{"compound": "Zn2In2S5", "space_group": "R3m", "method": "HSE", "calculated direct band gap [eV]": 0.86, "expt.": "band gap 2.5 eV (IIIa, 300 K, direct, E perpendicular to c, reflection)"}
{"compound": "Na5(CN2)2(N3)", "space_group": "P-1", "method": "HSE", "calculated direct band gap [eV]": 4.66}
{"compound": "NaSrP", "space_group": "P-62m", "method": "r²SCAN", "calculated direct band gap [eV]": 1.78}
{"compound": "TiGeO4", "space_group": "I-4m2, #119", "method": "HSE", "calculated direct band gap [eV]": 4.28}
{"compound": "Cs2CaF4", "space_group": "I4/mmm, #139", "method": "HSE", "calculated direct band gap [eV]": 8.35}
{"compound": "Sr2Be2AsP3", "space_group": "Imm2, #44", "method": "HSE", "calculated direct band gap [eV]": 0.58}
{"compound": "LiCl", "space_group": "Pm-3m", "method": "HSE", "calculated direct band gap [eV]": 6.39, "expt.": "LiCl (Fm-3m): band gap 9.33 eV"}
{"compound": "TaNbSe2Cl2", "space_group": "P3m1, #156", "method": "HSE", "calculated direct band gap [eV]": 1.80}
{"compound": "layered LiRhO2", "method": "HSE", "calculated direct band gap [eV]": 3.39}
{"compound": "GeAs2S", "space_group": "Pmmn, #59", "method": "HSE", "calculated direct band gap [eV]": 0.51}
{"compound": "YSeF", "space_group": "P4/nmm, #129", "method": "HSE", "calculated direct band gap [eV]": 1.86}
{"compound": "BaIn2Te4", "space_group": "Cccm, #66", "method": "HSE", "calculated direct band gap [eV]": 1.85}
{"compound": "InSnCl3", "space_group": "Cmc2_1, #36", "method": "HSE", "calculated direct band gap [eV]": 2.51}
{"compound": "Rb2AlB3O7", "space_group": "P2_1/c, #14", "method": "r²SCAN", "calculated direct band gap [eV]": 4.96}
{"compound": "Cs3Pb2F7", "space_group": "Cmc2_1, #36", "method": "HSE", "calculated direct band gap [eV]": 5.06, "calculated E_gap with SO coupling [eV]": 4.19}
{"compound": "WO2F2", "space_group": "Fmm2", "method": "r²SCAN+rVV10", "calculated direct band gap [eV]": 4.50}
{"compound": "Sr2SnSe3", "space_group": "Imm2, #44", "method": "HSE", "calculated direct band gap [eV]": 2.33, "calculated E_gap with SO coupling [eV]": 2.25}
{"compound": "Ba2LaSbO6", "space_group": "R-3, #148", "method": "HSE", "calculated direct band gap [eV]": 5.93}
{"compound": "Na2BaMg(PO4)2", "space_group": "P-3m1", "method": "HSE", "calculated direct band gap [eV]": 6.88, "density ρ [g/cm³]": 3.84, "ΔE vs. competing phases [meV per atom]": -18}
{"compound": "Li3Ca2SbO6", "space_group": "C2/m, #12", "method": "HSE", "calculated direct band gap [eV]": 5.12}
{"compound": "LiTaO2", "space_group": "P6_3/mmc, #194", "method": "HSE", "calculated direct band gap [eV]": 2.84}
{"compound": "monoclinic ScOF", "space_group": "P2_1/c, #14", "method": "HSE", "calculated direct band gap [eV]": 6.59, "density ρ [g/cm³]": 3.86, "ΔE vs. competing phases [meV per atom]": -11}
{"compound": "BaPbBr2Cl2", "space_group": "Pc, #7", "method": "r²SCAN", "calculated direct band gap [eV]": 4.05}
{"compound": "KZn4P3", "space_group": "R-3m", "method": "HSE", "calculated direct band gap [eV]": 1.41}